Computed values

| crystal | space group | case | functional | remark | result |
|---|---|---|---|---|---|
| orthorhombic hafnium dioxide (HfO$_2$) | Pca2$_1$, No. 29 | defect pair of a substitutional zirconium impurity at the hafnium site and interstitial oxygen (Zr$_\text{Hf}$–O$_\text{i}$), charge +1, spin 1/2, about C1 symmetry, nucleus: O with 3 Hf at 2.12 to 2.21 Å and 1 Zr at 2.30 Å, 2.55 Å from the atom with the most spin | HSE06 | this charge is never the stable one; the electron may be partly the host's own | ¹⁷O isotropic hyperfine coupling constant -3.77 MHz; A$_{dip}$(¹⁷O) (A∥ = A$_{iso}$ + 2A_dip) -2.82 MHz; ¹⁷O quadrupolar coupling constant C$_Q$ -1.22 MHz; η 0.52; site spin magnetisation (Voronoi-cell integration) 0.014 electrons; atomic s spin population ρ$_s$ (PAW sphere) 0.001 electrons |
| sapphire (aluminium oxide) | - | substitutional rhenium impurity at the aluminum site (Re$_\text{Al}$), charge +1, spin 3/2, about C3 symmetry, nucleus: O with 4 Al at 1.82 to 1.98 Å, 3.85 Å from the atom with the most spin, mean of 3 alike | DD-PBE0 on HSE06 geometries | - | ¹⁷O isotropic hyperfine coupling constant -1.09 MHz; A$_{dip}$(¹⁷O) (A∥ = A$_{iso}$ + 2A_dip) -0.32 MHz; ¹⁷O quadrupolar coupling constant C$_Q$ 2.29 MHz; site spin magnetisation (Voronoi-cell integration) 0.003 electrons |
| monoclinic zirconium oxide | P2$_1$/c, No. 14 | substitutional osmium impurity at the zirconium site (Os$_\text{Zr}$), charge -1, spin 1/2, about C1 symmetry, nucleus: O with 1 Os at 2.02 Å and 2 Zr at 2.04 to 2.09 Å, 2.02 Å from the atom with the most spin | PBEsol on HSE06 geometries | - | ¹⁷O isotropic hyperfine coupling constant -2.63 MHz; A$_{dip}$(¹⁷O) (A∥ = A$_{iso}$ + 2A_dip) -5.90 MHz; ¹⁷O quadrupolar coupling constant C$_Q$ -3.41 MHz; site spin magnetisation (Voronoi-cell integration) 0.040 electrons |